Simulation summary

Compound; Theory; Result
H2N–Si(O)–Si–OH dimers at +0.5% strain; VASP (PBE, half hole); "ΔE_B(O 1s) -0.11 eV; left-atom Si 2p BE shift 0.84 eV; Si 2p XPS shift of the right-hand atom 0.74 eV"
H3C–Si(O)(O)–Si–OCH3 surface dimer under +1% strain; r2SCAN ΔSCF with a full core hole; "ΔE_B(O 1s) -0.03 eV; left-atom Si 2p BE shift 2.13 eV"
−1%-strained H–Si–NH–Si(O)–CN dimer; Quantum ESPRESSO (PBE, equivalent core); "ΔE_B(O 1s) -1.07 eV; Si 2p XPS shift of the right-hand atom 1.82 eV"
H3CO–Si–Si(O)–Cl dimers; VASP (PBE, initial state); "ΔE_B(O 1s) -0.33 eV; left-atom Si 2p BE shift 0.32 eV; Si 2p XPS shift of the right-hand atom 0.82 eV"
NC-Si-NH-Si(NH)(O)-F dimer configuration (ε = −0.4%); r2SCAN ΔSCF with a full core hole; "ΔE_B(O 1s) -0.74 eV; Si 2p XPS shift of the right-hand atom 2.83 eV"
HO-Si-CH2-Si(O)(O)-F dimer configuration (ε = +1.5%); r2SCAN ΔSCF with a full core hole; "ΔE_B(O 1s) -0.04 eV; Si 2p XPS shift of the right-hand atom 3.36 eV"
H2P–Si–O–Si(O)–OCH3 surface dimer under −0.5% strain; r2SCAN ΔSCF with a full core hole; "ΔE_B(O 1s) 0.18 eV; left-atom Si 2p BE shift 1.22 eV; Si 2p XPS shift of the right-hand atom 2.01 eV"
H3CO–Si(O)(O)–O–Si–Br dimers at +1% strain; r2SCAN ΔSCF with a full core hole; "ΔE_B(O 1s) 0.10 eV; Si 2p XPS shift of the right-hand atom 1.67 eV"
H2N–Si–Si(O)–Cl dimers; VASP (PBE, half hole); "ΔE_B(O 1s) -1.54 eV; left-atom Si 2p BE shift 0.44 eV"
H2P–Si–S–Si(O)(O)–OCH3 dimers; VASP (PBE, half hole); "ΔE_B(O 1s) 0.44 eV; left-atom Si 2p BE shift 0.75 eV; Si 2p XPS shift of the right-hand atom 3.01 eV"